First-principles data

At the SevenNet-l3i5 (machine-learned potential) level, Ba4SeTe3 [Cmmm] shows a mean atomic volume of 42.3 Å3/atom.

According to GGA-PBEsol, Al₂NbTi₃C₂ [#156] has a mean atomic volume of 13.8 Å3/atom.